PBE predicts that PtCu6 (C2/m) has a lowest zone-center optical phonon frequency (negative if imaginary) of 78.47 cm⁻¹. PBEsol gives Mn2Fe2Pt5Ni7 (P2) an average volume per atom of 12 Å³/atom. r2SCAN+rVV10 predicts that the (100) surface of LaCu2Ge2 (I4/mmm) (8.5 Å film) has a computed VBM–CBM gap of 0.0 eV. PBEsol predicts that the (010) surface of NiCu5 (C2/m) (3.8 Å film) (remark: doubtful) has a density of states N(E) averaged over approximately E_F ± 0.2 eV of 0.565 states/eV per atom.